r²SCAN run on hexagonal VNiSi (P-62m, No. 189) finished: theoretical density = 6.25 g/cm3, decomposition energy (negative if stable) = -57 meV per atom, crystal binding energy relative to isolated atoms = 5.27 eV per atom, Fermi-level density of states = 0.11 per eV per atom
r²SCAN run on LaIrO4 (P21/c) finished: elongation of the Wulff shape = 1.23, Wulff shape flatness = 1.18, relative area of the most exposed facet family in the Wulff construction = 27 %, average surface energy of the equilibrium crystal shape = 0.95 J/m2, formation energy of a 5 nm nanoparticle = -1.952 eV per atom, Wulff shape sphericity Ψ = 0.91
r²SCAN run on cubic Ta3NbNi2 (Fd-3m, No. 227) finished: r.m.s. velocity on the Fermi surface = 1.54 10⁵ m/s, plasma frequency for light polarized along a = 2.25 eV, intraband plasma frequency for b-axis polarisation = 2.25 eV, ω_p (E ∥ c) = 2.25 eV
r²SCAN+rVV10 run on (010) monoclinic MgCdSb4SiBr8 surface (Cm, No. 8) finished: surface energy σ = 0.41 J/m2